Computed values

Compound	Space group	Functional	Perceptual lightness L*	CIELAB a*	Color parameter b*	CIELAB chroma
La2Ag15In2	R-3m	r2SCAN meta-GGA	85	1	10	10
YNi4Ga	#65	r2SCAN meta-GGA	83	-2	6	6
Ba2Pd4PtSb3	#115	r2SCAN meta-GGA	75	-6	16	17
Ca3Ag2Ge4	#12	r2SCAN meta-GGA	69	6	-9	11
La2Pd6Ga	#164	r2SCAN meta-GGA	77	-1	1	1
Y12Ni5Ga	#71	r2SCAN meta-GGA	78	1	2	2
Ca4InSnP2	#38	r²SCAN+rVV10	70	-1	-4	4
Hf2ZrCu6	P6/mmm	r2SCAN meta-GGA	83	-1	11	11